{"formula": "OH-terminated amorphous Al2O3 (7.2 OH nm⁻²)", "case": "diethylzinc adsorbed on a full inhibitor layer of (dimethylamino)trimethylsilane (bound by SiMe3(NMe2) + H* → SiC3H9* + C2H7N; 2.7 per nm²), less one molecule per cell,, 1.11 nm² supercell", "xc": "optB88-vdW//r2SCAN+rVV10", "remark": "not checked against measurements; one patch of a glass that a learned potential made; the slab has a lower form", "adsorption energy of the intact molecule, negative when bound [eV]": -1.28}
{"formula": "a-Si3N4 surface bearing 4.3 NH2 groups and 4.3 NH groups per nm²", "case": "reaction N-[C6H12BO2]* + Hf(NMe2)4 → N-Hf(NMe2)3* + [C6H12BO2]NMe2 (Hf(NMe2)4 = tetrakis(dimethylamido)hafnium) at a full inhibitor layer of pinacolborane (bound by HBpin + H* → BC6H12O2* + H2; 1.7 per nm²), 1.16 nm² slab cell, gas phase at 10 Pa", "xc": "transition-state theory on rev-vdW-DF2//r2SCAN+rVV10", "remark": "not checked against measurements; its edge-sharing tetrahedra may be unusually reactive; one patch of a glass that a learned potential made; the slab has a lower form; with estimated vibrations", "log10 of the first-order rate constant for reaction of the adsorbed species, in s⁻¹, at 250 °C": -14.6}
{"formula": "TiN (100), bare", "case": "reaction [C6H6N]* + Ru(acac)2(CO)2 → [C6H6N]Ru(acac)2(CO)* + CO (Ru(acac)2(CO)2 = bis(acetylacetonato)dicarbonylruthenium) at a full inhibitor layer of aniline (bound by aniline → C6H6N* + ½ H2; 4.5 per nm²), less one molecule per cell,, 1.78 nm² slab cell, gas phase at 10 Pa", "xc": "transition-state theory on r2SCAN+rVV10", "remark": "not checked against measurements; with estimated vibrations", "lg(r_net / s⁻¹) per site, competing pathways excluded, T = 150 °C": -26.7, "lg(r_net / s⁻¹) per site, competing pathways excluded, T = 250 °C": -22.6, "lg(r_net / s⁻¹) per site, competing pathways excluded, T = 350 °C": -19.8}
{"formula": "OH-terminated amorphous HfO2 (6.7 OH nm⁻²)", "case": "reaction [CH3S]* + HfCl4 → Cl* + [CH3S]HfCl3 at a full inhibitor layer of methanethiol (bound by MeSH + OH* → CH3S* + H2O; 3.3 per nm²), less one molecule per cell,, 1.19 nm² slab cell, gas phase at 10 Pa", "xc": "transition-state theory on rev-vdW-DF2//r2SCAN+rVV10", "remark": "not checked against measurements; from a constrained structure, not a true saddle; in the adsorbed product the ligand only bridges to the surface; one patch of a glass that a learned potential made; the true top may be higher; with estimated vibrations", "lg(r_net / s⁻¹) per site, competing pathways excluded, T = 150 °C": 2.7, "lg(r_net / s⁻¹) per site, competing pathways excluded, T = 250 °C": 3.9, "lg(r_net / s⁻¹) per site, competing pathways excluded, T = 350 °C": 3.7}
{"formula": "dried a-SiO2 substrate with strained Si exposed at the surface and free OH at 1.4 groups/nm²", "case": "reaction O-H* + Ru(tmm)(CO)3 → O-Ru(CO)3(tmm·H)* (Ru(tmm)(CO)3 = tricarbonyl(trimethylenemethane)ruthenium) at a full inhibitor layer of (dimethylamino)trimethylsilane (bound by SiMe3(NMe2) → SiC3H9* + C2H6N*; 0.7 per nm²), 1.45 nm² supercell", "xc": "r2SCAN+rVV10", "remark": "one patch of a glass that a learned potential made; the slab has a lower form", "QTAIM charge of the reacting O atom at the transition state [e]": -1.48, "QTAIM charge of the reacting H atom at the transition state [e]": 0.61, "QTAIM charge of the reacting Ru atom at the transition state [e]": 0.95, "QTAIM charge of the reacting C atom at the transition state [e]": -0.15}
{"formula": "clean (0001) facet of Ru", "case": "reaction RuO4 → RuO3* + O* at a full inhibitor layer of (dimethylamino)dimethyl(octyl)silane (bound by SiMe2(nOct)(NMe2) → SiC12H28N* + ½ H2; 1.9 per nm²), less one molecule per cell,, 1.57 nm² slab cell, gas phase at 10 Pa", "xc": "transition-state theory on rev-vdW-DF2//r2SCAN+rVV10", "remark": "not checked against measurements; its electronic state is in doubt; the reference layer relaxed to a lower form; with estimated vibrations", "lg(r_net / s⁻¹) per site, competing pathways excluded, T = 150 °C": 4.3, "lg(r_net / s⁻¹) per site, competing pathways excluded, T = 250 °C": 4.3, "lg(r_net / s⁻¹) per site, competing pathways excluded, T = 350 °C": 4.2}
{"formula": "clean (111) facet of Cu", "case": "reaction CoCp(CO)2 → Co(CO)2* + C5H5* (CoCp(CO)2 = dicarbonyl(cyclopentadienyl)cobalt) at a full inhibitor layer of aniline (bound by aniline → C6H6N* + ½ H2; 5.4 per nm²), 1.48 nm² supercell", "xc": "rev-vdW-DF2//r2SCAN+rVV10", "remark": "not checked against measurements; a surface atom is drawn up, over an unknown barrier; from a constrained structure, not a true saddle; its electronic state is in doubt", "ETS − E(separated reactants) [eV]": 2.70, "Ea from the adsorbed state [eV]": 3.06, "shift of the transition-state energy by the inhibitor, inhibited less uninhibited surface, each at its best site [eV]": 2.99}
{"formula": "bare Mo(110)", "case": "reaction MoO2Cl2 → MoO2Cl* + Cl* at a full inhibitor layer of phenylphosphonic acid (bound by PhPO3H2 → PC6H6O3* + ½ H2; 2.0 per nm²), 1.54 nm² cell, gas at 10 Pa", "xc": "transition-state theory on optB88-vdW//r2SCAN+rVV10", "remark": "not checked against measurements; an unconfirmed saddle; other bonds change too; the product can fall back, so it assumes a further step that takes 1 s; with estimated vibrations", "lg(r_net / s⁻¹) per site, competing pathways excluded, T = 250 °C": -7.1, "lg(r_net / s⁻¹) per site, competing pathways excluded, T = 400 °C": -5.5, "lg(r_net / s⁻¹) per site, competing pathways excluded, T = 550 °C": -5.2}
{"formula": "amorphous WO3 with 4.1 OH per nm² (a model of tungsten's native oxide)", "case": "reaction MoCl5 → MoCl4* + Cl* at a full inhibitor layer of trimethoxy(propyl)silane (bound by Si(nPr)(OMe)3 + H* → SiC5H13O2* + CH4O; 2.0 per nm²), less one molecule per cell,, 1.46 nm² cell, gas at 10 Pa", "xc": "transition-state theory on HSE06-D3(BJ)//r2SCAN+rVV10", "remark": "not checked against measurements; a higher saddle may lie on the way; in the adsorbed product the ligand only bridges to the surface; no saddle was found; one patch of a glass that a learned potential made; the product can fall back, so it assumes a further step that takes 1 s; the products lie above the transition state; with estimated vibrations", "lg(r_net / s⁻¹) per site, competing pathways excluded, T = 250 °C": -5.7, "lg(r_net / s⁻¹) per site, competing pathways excluded, T = 400 °C": -7.4, "lg(r_net / s⁻¹) per site, competing pathways excluded, T = 550 °C": -8.5}